- Al(C2H5)3 + PH3 → Al(C2H5)2(PH2) + C2H6 (gas-phase protonolysis): ωB97X-D3(BJ) ΔS‡(298 K, 1 bar) relative to separated reactants on the singlet surface -154.8 J/(mol K), ZPE(TS) − ΣZPE(isolated reactants) for the singlet path 4.1 kJ mol⁻¹
- Nb (niobium) [Im-3m, no. 229], Pd solute substituting for Nb at the edge dislocation with Burgers vector 1/2⟨111⟩, Burgers vector b = 1/2⟨111⟩, ξ = ⟨112⟩, glide on (110), linear defect density of 1 per 8.0 Å: DFT-PBEsol (remark: the same calculation in r2SCAN missed its lab check in other metals) E_b to the dislocation, positive if attractive 0.17 eV
- Mo(N(CH3)2)4 adsorbed on Si-terminated tetragonal MoSi2(112) precovered with 3.6 N(CH3)2 per nm², 1.65 nm² cell: rev-vdW-DF2 (remark: this method missed its lab check on clean surfaces; an adsorbed state may be short-lived; it binds differently on the clean surface) adsorption energy penalty vs. the clean surface (positive = weaker binding) 2.42 eV
- beta-silicon nitride, silicon-site aluminum neighboring silicon-site titanium (Al_{Si}–Ti_{Si}), q = 0, S = 1/2, approximately C1 symmetry: PBEsol on HSE06 geometries total spin population on the Al atoms 0.00 electrons, total spin population on the N atoms 1.00 electrons, total spin population on the Si atoms 0.01 electrons, total spin population on the Ti atoms 0.00 electrons
- arsenic on Si sites in the tetragonal MoSi2(110) / N-terminated WC-type TaN(0001) coincidence interface, one solute per 0.71 nm² of interface, lattice-matched at 4:9 surface cells with a 0.1° twist, mismatch strain of 2.8% and 2.5% taken up by TaN: RPBE (remark: the same calculation in r2SCAN missed its lab check; an idealized interface, with no sites tried inside the TaN; the fracture surfaces are metastable) solute-induced change in the work of separation per solute atom in the Rice-Wang model, solute on the MoSi2 side after fracture (negative = embrittling) -1.26 eV
- monoclinic zirconia [P2_1/c, no. 14], zirconium-site silicon neighboring an oxygen interstitial (Si_{Zr}–O_{i}), charge +1, at a 3-fold site of O, C1 symmetry, local vibrational mode: the only one, mainly a stretch of O-O: PBEsol at r²SCAN's lattice (remark: its lab check passed, but had no case like this) harmonic vibrational wavenumber 1040 cm-1
- amorphous ternary oxide containing gallium and zinc in a mole ratio of 2 to 1, Zn atom (bonded to 4 O; 3.81 Å from the defect) at an O vacancy (charge 0; the missing O was bonded to 2 Ga and 1 Zn; nearest metals Ga at 1.7 Å, Zn at 1.7 Å, Ga at 2.4 Å, Ga at 3.2 Å and Ga at 3.5 Å): DFT-r2SCAN (remark: such values missed their lab check; a learned potential made the glass) ⁶⁷Zn NQCC (C_Q) 16.8 MHz, asymmetry parameter of the nuclear quadrupole interaction 0.16
- clean GaAs(111)A-(2×2) surface, reaction GaCl3(g) → GaCl2* + Cl* (dissociative adsorption; GaCl2 goes to the As atom and Cl to the Ga atom) at two bonded surface atoms (bare Ga and bare As), 1.66 nm² simulation cell: ωB97M-V//r²SCAN+rVV10 (remark: r2SCAN+rVV10 missed its lab check on barriers) barrier height referenced to the adsorbed state 0.16 eV, TS energy vs. separated reactants -1.66 eV